{"formula": "In6S7(100)/GaAs(110) interface", "xc": "r²SCAN+rVV10", "work of separation [J/m²]": 0.833, "shortest distance across [Å]": 2.31, "interface dipole [eV]": 0.391}
{"formula": "Ge/Cd0.125Mg0.875S on Ge(110)", "xc": "HSE06 + spin-orbit coupling", "hole barrier from the first layer into the second [eV]": 2.99, "calculated first layer's gap [eV]": 0.716, "calculated second layer's gap [eV]": 4.06}
{"formula": "CuBr(110)/MgMoN2(10-12) interface", "xc": "r²SCAN+rVV10", "work of separation [J/m²]": 0.849, "shortest distance across [Å]": 1.88, "interface dipole [eV]": 0.250}
{"formula": "InGaAs2(100) [zincblende (110)]/cubic GeTe(110) heterointerface", "xc": "r²SCAN+rVV10 with HSE06 band edges", "valence offset (film less substrate) [eV]": -0.637, "conduction offset (film less substrate) [eV]": -0.360}
{"formula": "NbO(100)/cubic TaN(100) interface", "xc": "r²SCAN+rVV10", "work of separation [J/m²]": 4.62, "shortest distance across [Å]": 2.19, "contact potential [eV]": 0.252}
{"formula": "Y3Rh2Si3", "sg": "Cmcm", "xc": "r2SCAN", "formation energy [eV/atom]": -1.06}
{"formula": "F-43m BAs(110) on Amm2 BaTiO3(100), fit 3", "xc": "r²SCAN+rVV10", "work of separation [J/m²]": 0.750, "shortest distance across [Å]": 1.39, "interface dipole [eV]": 0.612}
{"formula": "VRh3(100)/Ni3Ge(100) interface", "xc": "r²SCAN+rVV10", "work of separation [J/m²]": 5.12, "shortest distance across [Å]": 2.32, "contact potential [eV]": -0.204}
{"formula": "monolayer GaS on Tl(0001)", "xc": "r²SCAN+rVV10", "unrelaxed work of separation [J/m²]": 0.331, "spacing [Å]": 3.18, "work function of the contact [eV]": 3.62, "change of vacuum level on adding the sheet [eV]": 0.238}
{"formula": "ScAl3(110)/SnO2(100) interface", "xc": "r²SCAN+rVV10", "remark": "this method failed a lab check: work of separation", "work of separation [J/m²]": 3.00}
{"formula": "Bi2Te2Se(0001)/ferroelectric orthorhombic ZrO2(100) interface", "xc": "r²SCAN+rVV10", "work of separation [J/m²]": 0.327, "shortest distance across [Å]": 3.18, "interface dipole [eV]": -0.488}
{"formula": "InGa3N4(010) [wurtzite (11-20)]/AlP(100) heterointerface", "xc": "r²SCAN+rVV10 with HSE06 band edges", "valence offset (film less substrate) [eV]": -0.318, "conduction offset (film less substrate) [eV]": -0.396}
{"formula": "β-W(100)/Ca3SnO(100) interface, lattice match 2", "xc": "r²SCAN+rVV10", "shortest distance across [Å]": 1.98, "interface dipole [eV]": 3.01}
{"formula": "bilayer with SnSe on top of WS2", "xc": "r²SCAN+rVV10", "binding energy [meV/Å²]": 20.1, "spacing [Å]": 3.33, "interface dipole [eV]": -0.0630}
{"formula": "CaFI on In2Se3-oct", "xc": "HSE06 with r²SCAN's spin-orbit shift", "calculated lower sheet's gap [eV]": 1.50, "calculated upper sheet's gap [eV]": 5.25}
{"formula": "F-43m CdSe(110) on I4/mmm CsAuCl3(112)", "xc": "r²SCAN+rVV10 with HSE06 band edges", "valence offset (film less substrate) [eV]": 0.573, "conduction offset (film less substrate) [eV]": 1.12}